Y8CSe3S4 (R-3m) was studied in LDA, where its DOS near EF (about ±0.4 eV) equals 0.355 states/eV per atom.
The (001) face of Li2O (P4_2/mnm) (d_slab = 12.2 Å) was studied in HSE06, where its surface energy equals 1.24 J m-2.